* monoclinic HfO2 (11-1) covered by rhombohedral Bi (01-12): r2SCAN+rVV10 with HSE06 band edges (remark: this method failed a lab check: a barrier's change between two metals on one substrate) electron barrier 1.81 eV, hole barrier 3.85 eV